{"formula": "wz-AlN with a cation-site B concentration of 8.33%", "case": "stress-free, one quasi-random Al44B4N48 cell", "xc": "HSE06 on r2SCAN+rVV10 geometries", "remark": "this method missed its lab check", "calculated band gap Eg (counting any defect levels) [eV]": 5.69}
{"formula": "h-BN-like GaN with 50% Gd substitution on the cation sublattice, layers constrained to be planar", "case": "stress-free, one quasi-random Ga24Gd24N48 cell", "xc": "LDA", "remark": "the same calculation in HSE06 missed its lab check; 4f levels left out", "calculated band gap Eg (counting any defect levels) [eV]": 1.16}
{"formula": "wurtzite GaN co-doped with Mg (25% of cation sites) and Ge (25% of cation sites)", "case": "stress-free, one quasi-random Ga24Mg12Ge12N48 cell", "xc": "r²SCAN", "remark": "the same calculation in HSE06 missed its lab check", "calculated band gap Eg (counting any defect levels) [eV]": 1.55}
{"formula": "polar orthorhombic (Pca21) HfO2 with Pb on 6.25% of the cation sites and compensating vacancies on 3.12% of the O sites", "case": "stress-free, one quasi-random Hf30Pb2O62 cell, uniform polarization reversal with oxygen crossing the cation planes, through Pbcm", "xc": "HSE06 on r2SCAN+rVV10 geometries", "calculated band gap Eg (at the transition state) [eV]": 4.15}
{"formula": "3-layer stack of InSe in AbbA BccB AbbA stacking", "case": "sites lettered from the bottom, anions in capitals", "xc": "rev-vdW-DF2 with spin-orbit coupling", "remark": "not checked against measurements", "calculated band gap Eg [eV]": 0.70}
{"formula": "polar orthorhombic (Pca21) Hf0.5Zr0.5O2 with Nb on 12.5% of the cation sites and compensating vacancies on 3.12% of the cation sites", "case": "stress-free, one quasi-random Zr14Hf13Nb4O64 cell, uniform polarization reversal with oxygen crossing the cation planes, through Pbcm", "xc": "HSE06 on r2SCAN+rVV10 geometries", "calculated band gap Eg (at the transition state) [eV]": 4.54}
{"formula": "P42/nmc tetragonal HfO2 containing 12.5% indium and 12.5% tantalum on the metal sites", "case": "stress-free, one quasi-random Hf24In4Ta4O64 cell", "xc": "HSE06 on r2SCAN+rVV10 geometries", "remark": "not checked against measurements; the tetragonal cell is distorted, and is tetragonal only on average", "calculated band gap Eg (counting any defect levels) [eV]": 5.29}
{"formula": "perovskite SrTiO3:Ba (3 Ba_Sr per 4 f.u.)", "case": "lowest arrangement found, (111) film at +2% biaxial strain, space group Pm", "xc": "PBEsol", "remark": "not checked against measurements; for one orientation of the dopants", "calculated band gap Eg [eV]": 2.40}